Computed values

crystal & system & method & remark & thermodynamic transition level ε(+2/+1) relative to the valence band maximum of amorphous InGaZnO$_4$ [eV] \\
\hline
oxygen vacancy near the a-SiO$_2$/a-InGaZnO$_4$ interface (model 2) & layer: amorphous SiO$_2$, distance from interface 2: 5.7 Å, bonded atoms: 2 Si & TASK & one site in one model; a metastable level in HSE06; a lower state of another sort isn't counted; not converged with the cell's size; the same calculation in HSE06 missed its lab check & 1.65 \\